DFT results

BaSbGaS4 in P2_1/m, Ge substitutional on Ga, 1-in-4 replacement | r²SCAN (remark: doubtful: it includes the strain energy of another functional's geometry) | substitution energy E_sub 2.16 eV
Sc9ZrIn2 in P4/mmm, Hf substituting for Sc (site 2 of 4), 5.56% Hf | mBEEF | density of states within about 0.4 eV of the Fermi energy 1.234 states/eV per atom
Y3PtIn5 in P-62m, (10-10) face, 19.2 Å slab | r²SCAN | density of states within about 0.2 eV of the Fermi energy 0.417 states/eV per atom
TiPd, (010) film, about 11 Å thick (on the ordered crystal's own axes), with Ni for the outermost Pd | PBEsol | density of states within about 0.2 eV of the Fermi energy 1.304 states/eV per atom
Mn3WFe2B4 in Amm2 | PBEsol | density of states within about 0.4 eV of the Fermi energy 0.697 states/eV per atom | spin polarization near the Fermi level 2.40 % | highest spin magnetic moment among all atomic sites 2.134 μ_B | alloy formation enthalpy from the P4/mbm parent compounds Mn2FeB2 and W2FeB2 5.830 meV atom⁻¹
Zn2SnGeN4 in I-4, In substitutional on Zn (site 1 of 2), 1-in-8 replacement | HSE06 | computed maximum gap around the Fermi energy 1.589 eV | computed energy gap between occupied and unoccupied states 0.000 eV
LuFe4Ge2 in P4_2/mnm, (100) face, 10.5 Å slab | PBEsol | net magnetic moment μ 0.64 μ_B/atom
AgSbSe in Pnma, (010) face, 4.3 Å slab | MS-B86bl (remark: doubtful: it includes the strain energy of another functional's geometry) | surface energy σ 0.20 J/m^2
Mg3Pd3Ga2 in Cmcm, (001) face, 13.1 Å slab | HSE06 (remark: doubtful: it includes the strain energy of another functional's geometry) | surface energy σ 0.99 J/m^2
HgSb2 in I4_1/amd, (110) face, 10.3 Å slab | r²SCAN | surface energy σ 0.42 J/m^2
PbCd3Se2Te2 in Pm | HSE06 | computed maximum gap around the Fermi energy 1.655 eV | computed energy gap between occupied and unoccupied states 1.655 eV
Ti2V6C4As3P in Cm | r²SCAN | alloy formation enthalpy from the P3m1 parent compounds TiV3C2P2 and TiV3C2As2 5.676 meV atom⁻¹
Pt3Ag2 in R-3m | EAM (force field) | bulk modulus 189 GPa
TlHF2, (100) film, about 9 Å thick (on the ordered crystal's own axes) | PBEsol | electron affinity χ 3.32 eV
GaAl2As3 in Cmc2_1, neutral Ga vacancy, 72-atom supercell, referenced to the pure elements | PBEsol (remark: doubtful) | formation energy 3.56 eV
Rh2CoSe6 in C2/m | r²SCAN | cell volume per atom 18.5 Å3/atom
NbMo3Al2C2 in P3m1, Si substitutional on Al (next to 6 Al, 3 Mo and 3 Nb), 1-in-8 replacement | PBEsol | density of states within about 0.4 eV of the Fermi energy 0.545 states/eV per atom
RhAsS in P213, (001) surface, 14.4 Å film | r²SCAN+D3(BJ) | IP 5.18 eV
SrCu2O3 in Cmmm, Ag substitutional on Cu, 1-in-12 replacement | r²SCAN | density of states within about 0.4 eV of the Fermi energy 0.303 states/eV per atom
InGaAl2B2Sb6 in P1 | r²SCAN | alloy formation enthalpy from the Cm parent compounds GaAlBSb3 and InAlBSb3 1.943 meV atom⁻¹
Au7Zn2Ga2 in Imm2, (010) surface, 18.5 Å film | BEEF-vdW | workfunction 4.87 eV
RbLiCl2 in Cmcm, neutral Li vacancy, 48 atoms per supercell | r²SCAN+D3(BJ) | net spin magnetic moment per cell 1 μ_B | highest spin magnetic moment among all atomic sites 0.424 μ_B
Sr2PbSnO6 in P2_1/c, (010) face, 11.8 Å slab | HSE06 | surface energy σ 1.08 J/m^2
HfZrC2 in P-3m1, neutral Zr interstitial, 36-atom cell, from the pure elements | PET-OMat-S (machine-learned potential) | formation energy 8.59 eV